Calculated properties

compound, space group, case, method, remark, E_form [eV]
BiSb₅Se₆Te₃, P1, "neutral V_Se center (site 6 of 6), 30-atom cell, from the pure elements", PET-MAD-S 1.6+D3(BJ) (machine-learned potential), -, 1.68
Nb12Al3Sn, Pmmm, "neutral Nb vacancy (site 5 of 5), 32-atom cell, from the pure elements", PET-OMAD-S (machine-learned potential), -, 2.15
Zr₃HfN₂, P3̄m1, "neutral Zr_Hf center, 36-atom cell, from the pure elements", r2SCAN+SOC, doubtful: it includes the strain energy of another functional's geometry, 0.03
Pb6Cd2SeTe7, Pm, "neutral Te-on-Pb antisite (site 5 of 6), 32-atom cell, from the pure elements", HSE06, doubtful: it includes the strain energy of another functional's geometry, 1.52
Mg2Cd2S3Te, R3m, "neutral Te vacancy, 32-atom cell, from the pure elements", r2SCAN+D3(BJ), doubtful: it includes the strain energy of another functional's geometry, 3.49
MoHfSi, Pnma, "neutral V_Mo center, 24-atom cell, from the pure elements", PET-OMat-S (machine-learned potential), -, 2.60
Sn₂GeSi₅, Cmm2, "neutral Si_Ge center, 32-atom cell, from the pure elements", PBEsol, -, 0.09
Ga₂In₃As₃Sb₂, I4̄m2, "neutral V_Ga center, 30-atom cell, from the pure elements", PET-OMat-S (machine-learned potential), -, 2.25
ZrCuSn, P63mc, "neutral Cu vacancy, 36-atom cell, from the pure elements", PBEsol, -, 0.56
Rh₄La₂Ge₃Si, P4̄m2, "neutral Ge_Rh center (site 1 of 3), 40-atom cell, from the pure elements", PET-MAD-S 1.6 (machine-learned potential), -, 1.70
Pd₆Ge₂S, P31m, "neutral V_Ge center, 27-atom cell, from the pure elements", HSE06, doubtful: it includes the strain energy of another functional's geometry, 1.60
GaNi₄Sc, F4̄3m, "neutral V_Ga center, 24-atom cell, from the pure elements", r2SCAN, -, 2.13
Sc5Ga2N7, C2/m, "neutral Ga vacancy, 42-atom cell, from the pure elements", mBEEF, doubtful: it includes the strain energy of another functional's geometry, 5.14
SnGe₁₁, Pmm2, "neutral Liᵢ center, 24-atom cell, Ge-rich", PET-MAD-S 1.6 (machine-learned potential), -, -0.22
TaNb3AsP3, Cm, "neutral As-on-Nb antisite (site 1 of 6), 32-atom cell, from the pure elements", r2SCAN, -, 4.84
Zn₅MgSSe₅, Cm, "neutral V_Se center (site 5 of 5), 36-atom cell, from the pure elements", HSE06, -, 3.96
TiHf₃Se₈, P3̄m1, "neutral Tiᵢ center, 36-atom cell, from the pure elements", LDA, doubtful: it includes the strain energy of another functional's geometry, -1.13
AlCuAg₂, P2/m, "neutral V_Al center, 32-atom cell, from the pure elements", PBEsol, -, 1.34
Ta2Fe3Co, R-3m, "neutral O interstitial, 24-atom cell, from the pure elements", HSE06, doubtful: it includes the strain energy of another functional's geometry, -0.98
Al₃InPAs₃, P3m1, "neutral V_As center (site 1 of 6), 48-atom cell, from the pure elements", r2SCAN+D3(BJ)-ATM, doubtful: it includes the strain energy of another functional's geometry, 4.12
AlGa₂In₂As₅, I4̄m2, "neutral As_In center, 30-atom cell, from the pure elements", LDA, doubtful: it includes the strain energy of another functional's geometry, 1.71
TlAsSe₃, P2₁, "neutral V_Se center (site 2 of 3), 40-atom cell, from the pure elements", r2SCAN+SOC, doubtful: it includes the strain energy of another functional's geometry, 0.42
Pd₈Ge, I4/mmm, "neutral V_Pd center (next to 2 Ge and 10 Pd), 27-atom cell, Pd-rich", r2SCAN, -, 0.78
CrWB, Immm, "neutral V_W center, 30-atom cell, from the pure elements", PET-OMat-S (machine-learned potential), -, 3.98